Computed values

formula, symmetry, system, method, largest lasting moment of a d shell in the paramagnet [μB], largest instantaneous moment of a d shell [μB], mass enhancement of the quasiparticles
Zr2Mn3Ga, R-3m, at 5 GPa, PBEsol+DMFT, 0.750, 2.162, 1.700